transition-state theory on optB88-vdW//r2SCAN+rVV10 run on bare ruthenium(0001), reaction [C5H9O2]* + Ru(tmm)(CO)3 → [C5H9O2]Ru(tmm)(CO)2* + CO (Ru(tmm)(CO)3 = tricarbonyl(trimethylenemethane)ruthenium) at a full inhibitor layer of pivalic acid (bound by tBuCOOH → C5H9O2* + ½ H2; 3.8 per nm²), less one molecule per cell,, 1.57 nm² periodic slab, gas held at 10 Pa (remark: not checked against measurements; from a constrained structure, not a true saddle; the products lie above the transition state; the separated products may be too high; with estimated vibrations) finished: log10 of the net rate per site in s⁻¹ at 150 °C, ignoring competing reactions = -10.6, log10 of the net rate per site in s⁻¹ at 250 °C, ignoring competing reactions = -8.5, log10 of the net rate per site in s⁻¹ at 350 °C, ignoring competing reactions = -7.1
transition-state theory on rev-vdW-DF2//r2SCAN+rVV10 run on a-TiO2 with a surface OH coverage of 4.1 per nm², reaction [C4H9O3P]H* + MoCl5 → [C4H9O3P]MoCl4* + HCl at a full inhibitor layer of butylphosphonic acid (bound by BuPO3H2 + OH* → PC4H10O3* + H2O; 3.4 per nm²), less one molecule per cell,, 1.46 nm² periodic slab, gas held at 10 Pa (remark: not checked against measurements; from a constrained structure, not a true saddle; one patch of a glass that a learned potential made; the products lie above the transition state; the reference layer relaxed to a lower form; with estimated vibrations) finished: log10 of the net rate per site in s⁻¹ at 250 °C, ignoring competing reactions = 3.3, log10 of the net rate per site in s⁻¹ at 400 °C, ignoring competing reactions = 2.2, log10 of the net rate per site in s⁻¹ at 550 °C, ignoring competing reactions = 1.6
transition-state theory on rev-vdW-DF2//r2SCAN+rVV10 run on bare Cu(111), reaction Ru(EtCp)2 → C14H17Ru* + H* (by C-H scission; Ru(EtCp)2 = bis(ethylcyclopentadienyl)ruthenium) at a full inhibitor layer of pyrrole (bound by pyrrole → C4H4N* + ½ H2; 4.0 per nm²), less one molecule per cell,, 1.48 nm² cell, gas at 10 Pa (remark: not checked against measurements; assumes that the H is carried off; with estimated vibrations) finished: log10 of the net rate per site in s⁻¹ at 150 °C, ignoring competing reactions = -8.6, log10 of the net rate per site in s⁻¹ at 250 °C, ignoring competing reactions = -7.1, log10 of the net rate per site in s⁻¹ at 350 °C, ignoring competing reactions = -6.0
transition-state theory on rev-vdW-DF2//r2SCAN+rVV10 run on amorphous Si3N4 with 4.3 NH2 and 4.3 NH per nm², reaction N-H* + MoCl5 → N-MoCl4* + HCl at a full inhibitor layer of 1,2-ethanedithiol (bound by ethanedithiol + NH2* → C2H5S2* + NH3; 3.4 per nm²), 1.16 nm² cell, gas at 10 Pa (remark: not checked against measurements; its edge-sharing tetrahedra may be unusually reactive; one patch of a glass that a learned potential made; the reference layer relaxed to a lower form; the slab has a lower form; with estimated vibrations) finished: log10 of the net rate per site in s⁻¹ at 250 °C, ignoring competing reactions = -14.3, log10 of the net rate per site in s⁻¹ at 400 °C, ignoring competing reactions = -11.6, log10 of the net rate per site in s⁻¹ at 550 °C, ignoring competing reactions = -9.8
transition-state theory on r2SCAN+rVV10 run on bare molybdenum(110), reaction C2H5S* + H2 → C2H6S + H* at a full inhibitor layer of diethyl sulfide (bound by Et2S → C2H5S* + C2H5*; 2.6 per nm²), 1.54 nm² periodic slab, gas held at 10 Pa (remark: this method missed its lab check on layers' densities and losses; the loss may only thin the layer; the reference surface relaxed to a lower form; the saddle may be that of another motion) finished: log10 of the net rate per site in s⁻¹ at 150 °C, ignoring competing reactions = -20.4, log10 of the net rate per site in s⁻¹ at 250 °C, ignoring competing reactions = -13.1, log10 of the net rate per site in s⁻¹ at 350 °C, ignoring competing reactions = -8.6, log10 of the net rate per site in s⁻¹ at 450 °C, ignoring competing reactions = -6.3
transition-state theory on ωB97M-V//r2SCAN+rVV10 run on a-SiO2 with a surface OH coverage of 4.1 per nm², reaction O-H* + B2H6 → O-BH2* + BH3* + H2 (with further changes of bonds), 1.45 nm² periodic slab, gas held at 10 Pa (remark: r2SCAN+rVV10 missed its lab check on sticking probabilities; one patch of a glass that a learned potential made; other bonds change too; the slab has a lower form) finished: log10 of the net rate per site in s⁻¹ at 150 °C, ignoring competing reactions = -6.5, log10 of the net rate per site in s⁻¹ at 250 °C, ignoring competing reactions = -5.1, log10 of the net rate per site in s⁻¹ at 350 °C, ignoring competing reactions = -4.1, log10 of the net rate per site in s⁻¹ at 450 °C, ignoring competing reactions = -3.4
transition-state theory on rev-vdW-DF2//r2SCAN+rVV10 run on bare tungsten(110), reaction Mo(CO)6 → Mo(CO)5* + CO* at a full inhibitor layer of butanal (bound by butanal → C4H7O* + ½ H2; 4.0 per nm²), less one molecule per cell,, 1.48 nm² periodic slab, gas held at 10 Pa (remark: not checked against measurements; an upper limit; with estimated vibrations) finished: log10 of the net rate per site in s⁻¹ at 150 °C, ignoring competing reactions = 4.2, log10 of the net rate per site in s⁻¹ at 250 °C, ignoring competing reactions = 4.2, log10 of the net rate per site in s⁻¹ at 350 °C, ignoring competing reactions = 4.1
transition-state theory on rev-vdW-DF2//r2SCAN+rVV10 run on wz-CoO(0001) with 5.7 bridging OH nm⁻², as a model of the native oxide on cobalt, reaction Hf(NEtMe)4 → Hf(NEtMe)3* + NEtMe* (with further changes of bonds; Hf(NEtMe)4 = tetrakis(ethylmethylamido)hafnium), 1.40 nm² periodic slab, gas held at 10 Pa (remark: this method missed its lab check on sticking probabilities; a higher saddle may lie on the way; includes a rearrangement of the surface; other bonds change too; the product can fall back, so it assumes a further step that takes 1 s; this method nearly closes the oxide's gap; with estimated vibrations) finished: log10 of the net rate per site in s⁻¹ at 150 °C, ignoring competing reactions = 4.1, log10 of the net rate per site in s⁻¹ at 250 °C, ignoring competing reactions = 3.3, log10 of the net rate per site in s⁻¹ at 350 °C, ignoring competing reactions = -0.3, log10 of the net rate per site in s⁻¹ at 450 °C, ignoring competing reactions = -2.9
transition-state theory on rev-vdW-DF2//r2SCAN+rVV10 run on bare TiN(100) slab, reaction Ru(dmbd)(CO)3 → Ru(dmbd)(CO)2* + CO* (Ru(dmbd)(CO)3 = tricarbonyl(2,3-dimethylbutadiene)ruthenium) at a full inhibitor layer of 3-hexyne (bound by hexyne → C6H9* + ½ H2; 2.8 per nm²), 1.78 nm² periodic slab, gas held at 10 Pa (remark: not checked against measurements; an unconfirmed saddle; its electronic state is in doubt; the product can fall back, so it assumes a further step that takes 1 s; with estimated vibrations) finished: log10 of the net rate per site in s⁻¹ at 150 °C, ignoring competing reactions = -27.2, log10 of the net rate per site in s⁻¹ at 250 °C, ignoring competing reactions = -25.2, log10 of the net rate per site in s⁻¹ at 350 °C, ignoring competing reactions = -23.7
transition-state theory on optB88-vdW//r2SCAN+rVV10 run on a-Al2O3 with a surface OH coverage of 7.2 per nm², reaction Mo(cht)(CO)3 → Mo(cht)(CO)2* + CO (Mo(cht)(CO)3 = tricarbonyl(cycloheptatriene)molybdenum) at a full inhibitor layer of ethanol (bound by EtOH + OH* → C2H5O* + H2O; 5.4 per nm²), 1.11 nm² periodic slab, gas held at 10 Pa (remark: not checked against measurements; from a constrained structure, not a true saddle; one patch of a glass that a learned potential made; the final products' energy is unknown; the slab has a lower form; with estimated vibrations) finished: log10 of the net rate per site in s⁻¹ at 150 °C, ignoring competing reactions = -57.3, log10 of the net rate per site in s⁻¹ at 250 °C, ignoring competing reactions = -46.8, log10 of the net rate per site in s⁻¹ at 350 °C, ignoring competing reactions = -39.6
transition-state theory on ωB97M-V//r2SCAN+rVV10 run on a-HfO2 with a surface OH coverage of 6.7 per nm², reaction OH* + iPrOH → OiPr* + H2O (iPrOH = isopropanol), 1.19 nm² periodic slab, gas held at 10 Pa (remark: r2SCAN+rVV10 missed its lab check on sticking probabilities; one patch of a glass that a learned potential made) finished: log10 of the net rate per site in s⁻¹ at 150 °C, ignoring competing reactions = 2.9, log10 of the net rate per site in s⁻¹ at 250 °C, ignoring competing reactions = 4.0, log10 of the net rate per site in s⁻¹ at 350 °C, ignoring competing reactions = 3.8, log10 of the net rate per site in s⁻¹ at 450 °C, ignoring competing reactions = 3.6
transition-state theory on rev-vdW-DF2//r2SCAN+rVV10 run on bare (001) face of TiSi2 in the C54 structure (Strukturbericht notation), reaction MoCp2H2 → MoH2(C5H5)* + C5H5* (MoCp2H2 = bis(cyclopentadienyl)dihydridomolybdenum), 1.57 nm² periodic slab, gas held at 10 Pa (remark: this method missed its lab check on sticking probabilities; a higher saddle may lie on the way; other bonds change too; the adsorbed molecule has a nearly broken bond; the slab has a lower form; with estimated vibrations) finished: log10 of the net rate per site in s⁻¹ at 150 °C, ignoring competing reactions = 1.3, log10 of the net rate per site in s⁻¹ at 250 °C, ignoring competing reactions = 3.6, log10 of the net rate per site in s⁻¹ at 350 °C, ignoring competing reactions = 4.1, log10 of the net rate per site in s⁻¹ at 450 °C, ignoring competing reactions = 4.1